DFT results

When Cs₃GeTeS₃ [C2/m] is calculated with DFT-HSE06, the calculated least direct gap is 1.77 eV and the calculated band gap with spin-orbit coupling is 1.36 eV.